pristine β-Mo2N(001), surface N atom (bonded to 6 Mo; 2.3 Å below the surface's top heavy atom; one of 8 alike) / r2SCAN+rVV10 / shortest N–Mo bond 1.99 Å / longest N–Mo bond length 2.14 Å
B substitution for Si at the (110) TB in MnP-type NiSi, one segregated atom for every 0.68 nm² of boundary / RPBE (remark: not checked against measurements) / solute segregation energy to the energetically preferred site from a substitutional site in bulk NiSi (negative if bound) -0.33 eV
aqueous conversion of [Si(C4H4O5)(OH)2(H2O)] (trigonal bipyramidal, singlet, ligand bound by 1 alcohol O and 1 carboxyl O, protonated at carboxyl O) to [Si(C4H4O5)(OH)2] (tetrahedral, singlet, ligand bound by 1 alcohol O and 1 carboxyl O, protonated at carboxyl O), balanced by liquid water; ligand, in any protonation state: L-malate / LC-ωPBE-D3(BJ)/SMD//B3LYP-D4 with no outer waters (remark: not checked against measurements) / ΔG⦵ at 25 °C -5.5 kJ mol⁻¹
amorphous SiO2 with 4.1×10¹⁴ OH/cm², MoOCl4 adsorbed on a full inhibitor layer of acetic acid (bound by AcOH + OH* → C2H3O2* + H2O; 3.4 per nm²), less one molecule per cell,, 1.45 nm² surface unit cell, gas-phase pressure of 10 Pa / transition-state theory on rev-vdW-DF2//r2SCAN+rVV10 (remark: not checked against measurements; one patch of a glass that a learned potential made; the slab has a lower form; with estimated vibrations) / base-10 logarithm of the equilibrium fractional coverage of the intact adsorbate at 400 °C, without reactions -7.4
yttrium-doped wurtzite Al0.67Sc0.33N (12.5% of cation sites), zero stress, one Al26Sc16Y6N48 SQS supercell, best unconstrained minimum-energy path found for switching 48 f.u. / HSE06 on r2SCAN+rVV10 geometries (remark: not checked against measurements) / polarisation switching barrier 49.7 meV per formula unit
Mo (Im-3m) / TASK (remark: not checked against measurements) / A_FS (sum of spin-up and spin-down) 50.0 Å⁻² / ⟨v_F⟩ 10.1 ×10⁵ m/s / g(E_F), electronic density of states per atom at the Fermi level 0.525 states/(eV atom)
reaction Rh(CH3C(O)CHC(CH2)O)(acac)* → Rh(acac)* + CH3C(O)CHC(CH2)O* on Si-terminated MnP-type RhSi(011) (axes b < a < c), acac: acetylacetonate / rev-vdW-DF2 (remark: this method puts whole depositions too far uphill) / surface reaction energy ΔE, each adsorbate in its own cell -1.46 eV
bare Si(100) p(2×2) surface with tilted dimers, surface Si atom (bonded to 3 Si, and to Cl of the adsorbate; 0.4 Å below the adsorbate-free surface's top heavy atom; one of 2 alike) beside intact adsorbed AlMeCl2, surface coverage 0.85 nm⁻² / r2SCAN on r2SCAN+rVV10 geometries (remark: at best metastable, as a reacted form is lower) / ground-state QTAIM charge of Si 0.12 e / Q_Bader of Si (final state, incl. core-hole charge) -0.73 e
gas-phase dissociative electron attachment e⁻ + MoO2(NEtMe) → MoO(NEtMe)⁻ + O / B2GP-PLYP-D3(BJ)//ωB97X-D3(BJ) (remark: not checked against measurements; spin-contaminated) / 0 K thermochemical threshold energy 6.14 eV
amorphous indium gallium zinc oxide with an atomic ratio of In:Ga:Zn = 3:1:2, O atom (bonded to 3 In and 1 Zn at 2.05 to 2.45 Å), defect-free quenched configuration #2 / DFT (r2SCAN) (remark: such values missed their lab check; a learned potential made the glass) / ¹⁷O quadrupolar coupling constant C_Q -2.50 MHz / η_Q 0.84
am-Ga2O3, O atom (of a hydroxyl; neighbours Ga at 1.90 Å (which has 5 O), Ga at 2.01 Å (6 O); H at 0.969 Å; 0.97 Å from the defect) at interstitial H (charge +1; as a hydroxyl; nearest metals Ga at 2.3 Å, Ga at 2.6 Å, Ga at 2.7 Å, Ga at 2.8 Å and Ga at 2.9 Å) / DFT (r2SCAN) (remark: not checked against measurements; a learned potential made the glass; includes a lasting rearrangement of the glass; without the cell's charged background, about 0.2 eV higher per unit of positive charge; with the core hole its sign may differ) / initial-state O 1s binding energy relative to the average for oxygen in the defect-free film 0.69 eV / initial-state O 1s core-level shift (CLS) from the same atom's binding energy in the pristine structure 1.01 eV
gas-phase reaction SiMe3(NMe2) + HF → SiMe2F(NMe2) + CH4 / ωB97M(2)//PBE0-D3(BJ) / ΔrH(298 K) -163.0 kJ mol⁻¹